1. Co (space group P63/mmc), under a constant hydrostatic pressure of 4 GPa, in tension along [0001], other stresses relaxed, stress and strain counted from the hydrostatic state: DFT-PBEsol (remark: past the first instability in PBEsol) volume strain ε_V in tension at ε = 27.5% 18.9 %, volume strain ε_V in tension at ε = 30% 20.9 %, volume strain ε_V in tension at ε = 32.5% 22.7 %, volume strain ε_V in tension at ε = 35% 24.8 %
2. common salt (NaCl) (space group Fm-3m), sheared along [110] on (001), cell otherwise free to relax: DFT-r2SCAN volumetric strain at a shear strain of 1.4% 0.0 %, volumetric strain at a shear strain of 3.5% 0.0 %, volumetric strain at a shear strain of 7% 0.0 %, volumetric strain at a shear strain of 10.5% -0.1 %, volumetric strain at a shear strain of 14% -0.1 %, volumetric strain at a shear strain of 17.5% -0.2 %
3. wolfram (W) (space group Im-3m), ordered alloy formed by replacing 1 out of every 16 W atoms with Zr, neutral W15Zr supercell, space group Pm-3m, uniaxial tension along [100], transverse stresses relaxed: DFT-r2SCAN volume strain ε_V in tension at ε = 15% 5.5 %, volume strain ε_V in tension at ε = 17.5% 5.9 %, volume strain ε_V in tension at ε = 20% 6.1 %
4. NbAl3 (space group I4/mmm), D022 structure, in biaxial tension in (110), equal strains in the plane, free along its normal: DFT-r2SCAN relative volume change at 0.8% biaxial strain 1.4 %, relative volume change at 2% biaxial strain 3.5 %, relative volume change at 4% biaxial strain 7.2 %, relative volume change at 6% biaxial strain 11.0 %, relative volume change at 8% biaxial strain 14.8 %, relative volume change at 10% biaxial strain 18.7 %
5. nickel trialuminide (NiAl3) (space group Pnma), Fe3C-type structure (c < a < b), uniaxial tension along [010]: DFT-r2SCAN (remark: past the first instability in r2SCAN) volume strain ε_V in tension at ε = 12.5% 4.6 %, volume strain ε_V in tension at ε = 13.5% 4.6 %, volume strain ε_V in tension at ε = 15% 4.3 %, volume strain ε_V in tension at ε = 17.5% 2.2 %
6. metallic silver (Ag) (space group Fm-3m), sheared along [-1-12] on (111), cell otherwise free to relax: DFT-r2SCAN volumetric strain at a shear strain of 1.4% 0.0 %, volumetric strain at a shear strain of 3.5% 0.0 %, volumetric strain at a shear strain of 7% 0.2 %, volumetric strain at a shear strain of 10.5% 0.5 %
7. diplatinum silicide (Pt2Si) (space group I4/mmm), stretched along [001], otherwise unconstrained: DFT-r2SCAN volume strain ε_V in tension at ε = 15% 6.8 %
8. Mo3Al (space group Pm-3n), structure type Cr3Si, shear plane (011), shear direction [100], other σ_ij = 0: DFT-r2SCAN volumetric strain at a shear strain of 21% 1.7 %, volumetric strain at a shear strain of 24.5% 2.3 %, volumetric strain at a shear strain of 28% 3.0 %, volumetric strain at a shear strain of 31.5% 3.8 %, volumetric strain at a shear strain of 35% 4.6 %
9. Mo5Si3 (space group I4/mcm), W5Si3-type structure, in tension along [001], other stresses relaxed: DFT-r2SCAN volume strain ε_V in tension at ε = 1% 0.5 %, volume strain ε_V in tension at ε = 2.5% 1.4 %, volume strain ε_V in tension at ε = 5% 2.7 %, volume strain ε_V in tension at ε = 7.5% 4.0 %
10. lithium fluoride (LiF) (space group Fm-3m), sheared along [110] on (001), cell otherwise free to relax: DFT-r2SCAN volumetric strain at a shear strain of 1.4% 0.0 %, volumetric strain at a shear strain of 3.5% -0.1 %, volumetric strain at a shear strain of 7% 0.0 %, volumetric strain at a shear strain of 10.5% 0.1 %, volumetric strain at a shear strain of 14% 0.3 %, volumetric strain at a shear strain of 17.5% 0.7 %
11. tantalum disilicide (TaSi2) (space group P6_222), C40-type, sheared along [0001] on the (11-20) plane, remaining stresses relaxed to zero: DFT-r2SCAN volumetric strain at a shear strain of 19.2% 1.6 %, volumetric strain at a shear strain of 20.2% 1.7 %, volumetric strain at a shear strain of 20.6% 1.8 %, volumetric strain at a shear strain of 21% 1.8 %, volumetric strain at a shear strain of 21.4% 1.9 %, volumetric strain at a shear strain of 21.9% 1.9 %
12. BAs (space group F-43m), in biaxial tension in (100), equal strains in the plane, free along its normal: DFT-r2SCAN relative volume change at 12% biaxial strain 18.0 %, relative volume change at 14% biaxial strain 20.4 %, relative volume change at 16% biaxial strain 22.8 %, relative volume change at 18% biaxial strain 24.7 %, relative volume change at 20% biaxial strain 26.5 %, relative volume change at 22% biaxial strain 27.8 %